First-principles data

At the PBE level, chalcopyrite silver gallium sulfide [I-42d, No. 122] (-2% (001) biaxial strain) shows a cell parameter a of 5.656 Å, a unit-cell parameter c of 10.91 Å, a mass density of 4.600 g cm⁻³, an average nearest-neighbour interatomic distance of 2.369 Å, a shortest Ag nearest-neighbour distance of 2.540 Å and a maximum distance from Ag to its first-shell neighbors of 2.540 Å. In experiments on unstrained AgGaS2 (I-42d), the density is 4.7 g/cm³. In experiments on unstrained AgGaS2 (chalcopyrite, I-42d), a = 5.755, c = 10.28 Å (298 K).
According to PBE, monoclinic MnFeOS [Pm, No. 6] has a cell parameter a of 5.753 Å, a length of lattice vector b of 3.272 Å, a unit-cell parameter c of 6.083 Å, a mass density of 4.618 g cm⁻³, an average nearest-neighbour interatomic distance of 2.020 Å and a cell angle beta (conventional cell) of 93.95 degrees.
At the PBEsol level, orthorhombic BaCa2Ti3O9 [Cmmm, No. 65] shows a cell parameter a of 5.520 Å, a length of lattice vector b of 16.48 Å, a unit-cell parameter c of 3.893 Å, a mass density of 4.736 g cm⁻³, an average nearest-neighbour interatomic distance of 2.086 Å and a shortest Ti nearest-neighbour distance of 1.920 Å.
At the rev-vdW-DF2 level, WO2Br2 [Pmma] shows a cell parameter a of 7.544 Å, a length of lattice vector b of 8.547 Å, a unit-cell parameter c of 3.878 Å, a mass density of 4.989 g cm⁻³, an average nearest-neighbour interatomic distance of 2.086 Å and a shortest O nearest-neighbour distance of 1.786 Å.